HSE06 on r2SCAN geometries predicts that an In atom (bonded to 5 O; 3.87 Å from the defect) at interstitial H (charge +1; as a hydroxyl; nearest metals In at 2.6 Å, Zn at 2.7 Å, Zn at 2.7 Å, Zn at 2.7 Å and Ga at 3.3 Å) in InGaZnO$_{4}$ (amorphous, low density, 5.24 g/cm³) (remark: such values missed their lab check, which had only other elements; a learned potential made the glass) has a QCC C_Q for In-115 of -251 MHz.